Q: What does LDA give for As on the Se site (next to 3 Bi) in a sheet of Bi3 Sb1 Se3 Te3 (1 in every 6 substituted) (remark: doubtful: it includes the strain energy of another functional's geometry)?
A: The substitution energy E_sub is 1.42 eV.

Task: estimate the PBEsol result for Al on the Cd site (site 3 of 3) in Cd3 Cu1 Th8 (space group #89) (1 in every 6 substituted).
Answer: substitution energy E_sub -0.51 eV

Task: estimate the PET-OMat-S (machine-learned potential) result for Sb substituting for Mn in MnS (space group R-3m) (1 in 14).
Answer: substitution energy E_sub 2.00 eV

Task: estimate the r2SCAN result for Pt substituting for Au in L12 AuAg3 (space group Pm-3m) (1 in 8).
Answer: substitution energy E_sub 0.10 eV

Q: What does rSCAN give for S on the N site (site 2 of 2) in Al5 N6 Sc1 (space group #12) (1 in every 18 substituted) (remark: doubtful: it includes the strain energy of another functional's geometry)?
A: The substitution energy E_sub is 5.36 eV.

Q: What does SevenNet-l3i5 (machine-learned potential) give for N substituting for O in SrCaO2 (space group R-3m) (1 in 14)?
A: The substitution energy E_sub is 5.45 eV.

Q: What does rev-vdW-DF2 give for I substituting for Se (next to 3 Sn) in SnGeSe2 (space group Pmn21) (1 in 16) (remark: doubtful)?
A: The substitution energy E_sub is 0.24 eV.

Task: estimate the MACE-MPA-0 (machine-learned potential) result for Pb substituting for Cd in AuCdSn2 (space group P-3m1) (1 in 9).
Answer: substitution energy E_sub 0.37 eV

Task: estimate the r2SCAN result for Ge on the Si site in pyrite-type silicon diphosphide (1 in every 8 substituted) (remark: doubtful: it includes the strain energy of another functional's geometry).
Answer: substitution energy E_sub 0.76 eV

Task: estimate the PET-OMat-S (machine-learned potential) result for Zr substituting for Ti in TiTaSi4 (space group F222) (1 in 6).
Answer: substitution energy E_sub 0.24 eV

Task: estimate the vdW-DF2 result for Ga on the Zn site (site 1 of 2) in Mg1 Te2 Zn1 (space group #160) (1 in every 8 substituted) (remark: doubtful: it includes the strain energy of another functional's geometry).
Answer: substitution energy E_sub 0.70 eV

Task: estimate the LDA result for P on the O site (site 2 of 7) in Ge1 In1 O7 Sc1 Si1 (space group #1) (1 in every 21 substituted) (remark: doubtful: it includes the strain energy of another functional's geometry).
Answer: substitution energy E_sub 5.92 eV

Task: estimate the PBE+D3(BJ) result for Zn substituting for In in InGaSe2 (space group P-6m2) (1 in 8).
Answer: substitution energy E_sub 0.55 eV

Task: estimate the PBEsol result for Cl on the O site in titanium dioxide-II (1 in every 16 substituted).
Answer: substitution energy E_sub 3.74 eV

Q: What does PBEsol give for Li substituting for Zn in Mg4ZnO5 (space group R-3m) (1 in 4)?
A: The substitution energy E_sub is 0.32 eV.

Task: estimate the r²SCAN+rVV10 result for Te on the I site in I2 In1 P2 V1 (space group #187) (1 in every 8 substituted) (remark: doubtful: it includes the strain energy of another functional's geometry).
Answer: substitution energy E_sub 0.89 eV

Task: estimate the PBE+D3(BJ) result for Cd substituting for In in InGaTe2 (space group P-6m2) (1 in 8).
Answer: substitution energy E_sub 0.32 eV

Task: estimate the rVV10 result for I on the Te site (site 2 of 2) in Hf4 S6 Ta1 Te4 (space group #164) (1 in every 16 substituted).
Answer: substitution energy E_sub -0.39 eV

Task: estimate the PBE+D3(BJ) result for Se on the As site (next to 3 Al and 1 Ga) in Al1 As3 Ga2 (space group #156) (1 in every 12 substituted) (remark: doubtful: it includes the strain energy of another functional's geometry).
Answer: substitution energy E_sub 0.27 eV

Q: What does SevenNet-l3i5 (machine-learned potential) give for W on the Zr site in C3 Hf2 Zr1 (space group #164) (1 in every 4 substituted)?
A: The substitution energy E_sub is 1.67 eV.

Q: What does MACE-MPA-0+D3(BJ) (machine-learned potential) give for Si substituting for As (next to 1 Al and 3 In) in In2GaAl2As5 (space group Cm) (1 in 15)?
A: The substitution energy E_sub is 1.31 eV.

Q: What does r2SCAN give for vanadium on the W site in Al6 Ti1 W1 (space group #123) (1 in every 4 substituted)?
A: The substitution energy E_sub is -0.73 eV.

Q: What does LDA give for Pt substituting for Ag in AgCuIn4 (space group I422) (1 in 4) (remark: doubtful: it includes the strain energy of another functional's geometry)?
A: The substitution energy E_sub is -1.32 eV.

Task: estimate the MACE-MPA-0+D3(BJ) (machine-learned potential) result for B on the Si site (site 3 of 5) in C6 Si5 Sn1 (space group #8) (1 in every 10 substituted).
Answer: substitution energy E_sub 1.64 eV